We ran r2SCAN+rVV10 on Cu$_2$CaSiSe$_4$ in I-42m and found that its shear modulus of elasticity is 11 GPa and its Young's modulus is 31 GPa.

When CsB4O6 in P21/c is calculated with r²SCAN, the D$_{calc}$ is 2.97 g/cc, the energy above the lowest-energy combination of other phases is 101 meV per atom and the cohesive energy is 6.28 eV per atom.

We ran HSE06+D3 on In$_2$CaTe$_2$Se$_2$ in R-3m and found that its calculated smallest direct gap is 1.75 eV, its calculated E$_g$^SOC is 1.56 eV, its D$_{calc}$ is 5.13 g/cc and its energy above the lowest-energy combination of other phases is 25 meV per atom.

When Ca2ScOsO6 in P21/c is calculated with HSE, the calculated energy gap is 2.11 eV.

We ran GGA-PBEsol on the nickel aluminum telluride Ni$_3$Al$_2$Te$_2$ in R-3m and found that its formation energy is -0.46 eV per atom.

We ran r2SCAN+rVV10 on AgBe2AlTe4 in Pmn2_1, orthorhombic and found that its bulk elastic modulus is 55 GPa.

We ran r2SCAN+rVV10 on a (01-13)-oriented surface of intermetallic Mg$_5$InBi$_4$ in P-3m1 and found that its specific surface energy is 0.49 J m⁻².

We ran r²SCAN on Zr$_3$SiB$_4$ in P-6m2 and found that its bulk elastic modulus is 195 GPa.

When intermetallic Fe$_3$NiAl$_4$ in P4/mmm is calculated with r²SCAN, the formation energy is -0.33 eV per atom.

When CsGaS$_2$O$_8$ in P-3 is calculated with HSE, the calculated energy gap is 7.15 eV.

We ran r2SCANh on Ti15Sn4WO40 in P1 and found that its volume per atom is 10.7 Å³ per atom.

We ran r²SCAN on the (111) surface of Sr3PbGa8S16 in Fddd and found that its specific surface energy is 0.55 J m⁻².

When B$_3$AsO$_6$ in Cc is calculated with r²SCAN, the D$_{calc}$ is 2.29 g/cc, the energy above the lowest-energy combination of other phases is 35 meV per atom and the cohesive energy is 6.04 eV per atom.

When the cesium silver yttrium fluoride Cs$_2$AgYF$_6$ in Fm-3m is calculated with r2SCAN+rVV10, the m$_e$* is 0.53 m0.

When TlGa3(BO3)4 in P21/c is calculated with r2SCAN+rVV10, the formation energy is -2.21 eV per atom.

When CaHg$_2$Cd$_2$O$_5$HF in C2/m is calculated with HSE, the calculated energy gap is 2.47 eV.

We ran r²SCAN on CdHg$_5$Nb$_3$Ta$_{18}$Ti$_3$ in Cmm2 and found that its volume per atom is 18.5 Å³ per atom.

We ran r2SCAN+rVV10 on Al$_2$In$_2$Zn$_2$AgLi$_3$S$_{10}$ in P1 and found that its volume per atom is 20.9 Å³ per atom.

We ran DD-r2SCANH with spin-orbit coupling on Al$_2$BaLi$_2$O$_2$N$_2$ in P4/m and found that its lowest direct band-to-band transition energy minus band gap in DD-r2SCANH is 0.00 eV.

When the (100) surface of Sr3Zr2O5S2 in Cmc21 is calculated with r²SCAN, the ionization energy is 6.04 eV.

We ran r²SCAN on the tantalum vanadium zinc carbide TaV$_2$ZnC$_2$ in P6$_3$/mmc and found that its shear modulus of elasticity is 130 GPa and its Young's modulus is 315 GPa.

When chalcopyrite GaLiTe$_2$ is calculated with r2SCAN+rVV10, the shear modulus of elasticity is 14 GPa and the Young's modulus is 37 GPa.

We ran PET-MAD corrected by r2SCAN, by classical dynamics on hexagonal La$_2$O$_3$ in P-3m1 (element: O, temperature: 1200, vacancies: 2) (remark: from a line fitted to a curved Arrhenius plot) and found that its Arrhenius barrier E$_{act}$ for O diffusion at a vacancy fraction of 2% on O sites, by MD with a DFT-corrected force field is 0.53 eV.

We ran r²SCAN on the titanium tungsten nitride Ti$_2$W$_2$N$_5$ in P-3m1 and found that its shear modulus of elasticity is 73 GPa and its Young's modulus is 186 GPa.